First-principles data

r2SCAN meta-GGA run on orthorhombic VIr finished: theoretical density = 14.85 g/cm3, energy above the lowest-energy combination of other phases = -47 meV per atom, cohesive energy of the solid = 6.50 eV/atom, density of states at the Fermi level = 0.38 per eV per atom
r2SCAN meta-GGA run on SrZr2N3 in P-3m1 finished: theoretical density = 6.34 g/cm3, energy above the lowest-energy combination of other phases = -9 meV per atom, cohesive energy of the solid = 6.29 eV/atom, density of states at the Fermi level = 0.22 per eV per atom
PBEsol, with the gap widened to HSE06's run on GaGeAsS in P-6m2, carriers: holes finished: electronic part of the relative permittivity after widening the bandgap to that of HSE06 = 8.7, ε_static (Eg widened to the HSE06 value) = 10.4
r2SCAN meta-GGA run on Cs8HgIn10 in P4/nnc finished: compression modulus = 11 GPa